Within PBEsol, monoclinic TaAlO4 (Cm, #8) (using the VTaO4 cell parameters) is found to have a computed lowest direct band-gap energy E_dir of 3.325 eV.
Within mBJ, monoclinic SnSi3O8 (C2, #5) (ε_biax = -1.2% in the (001) plane) is found to have a computed lowest direct band-gap energy E_dir of 5.704 eV.
rhombohedral AlSc3O6 (R3, #146) (using the Ga3AlO6 cell parameters) was studied in GW (G0W0@PBE), where its computed lowest direct band-gap energy E_dir equals 7.195 eV.
trigonal CrWS2Se2 (P3m1, #156) (-3% biaxial strain in (0001), no Poisson relaxation) was studied in r2SCAN, where its computed lowest direct band-gap energy E_dir equals 0.813 eV.
When unstrained ZnGeN2 (Pna21) is measured, the band gap is 3.4 eV (photoluminescence). trigonal ZnGeN2 (P3m1, #156) (+2.4% strain along [11-20], no Poisson relaxation) was studied in B3LYP (remark: doubtful: the step to a band edge, which was taken from another method's bands, may not hold here), where its computed lowest direct band-gap energy E_dir equals 0.510 eV.
Within GFN1-xTB (tight binding), GeSi5C6 (P3m1) (at 4 GPa) is found to have a computed lowest direct band-gap energy E_dir of 3.069 eV.
Within HSE06, trigonal ScGaCu2O4 (P-3m1, #164) (using the Cu2GaAlO4 cell parameters) is found to have a computed lowest direct band-gap energy E_dir of 3.328 eV.
Within HSE06, orthorhombic TiZr2HfO8 (Cmm2, #35) (-4.5% biaxial strain in (001), no Poisson relaxation) is found to have a computed lowest direct band-gap energy E_dir of 4.665 eV.